Simulation summary

According to DFT (r2SCAN), TiTaReAu [P4/nmm, tetragonal] has a bulk modulus of 220 GPa. According to DFT (r2SCAN), Mn2ZrO6 [Pbcn] has a bulk modulus of 230 GPa. According to DFT (r2SCAN), Fe5Si [P-3m1, trigonal] has a bulk modulus of 175 GPa. According to DFT (r2SCAN), Ti5CoSb2 [I4/mcm, tetragonal] has a bulk modulus of 118 GPa. At the DFT (r2SCAN) level, Ti3Si [Pm-3m, cubic] shows a bulk modulus of 137 GPa. At the DFT (r2SCAN) level, ErNiGe3 [Cmmm, orthorhombic] shows a bulk modulus of 110 GPa. At the DFT-PBEsol level, RbTaO3 (rubidium tantalate) [Pm-3m, cubic] shows a bulk modulus of 200 GPa. According to DFT (r2SCAN), Hf2Ru4SnGe [P4/mmm, tetragonal] has a bulk modulus of 224 GPa. According to DFT (r2SCAN), La4NiAu3Pb4 [P-43m, cubic] has a bulk modulus of 68 GPa. At the DFT (r2SCAN) level, PbBiAlTiO6 [R3m, rhombohedral] shows a bulk modulus of 128 GPa. According to r2SCAN+rVV10, Bi2ZnCl4 [R-3c, rhombohedral] has a bulk modulus of 25 GPa. According to r2SCAN+rVV10, Al2SiSe [P-4m2, tetragonal] has a bulk modulus of 67 GPa.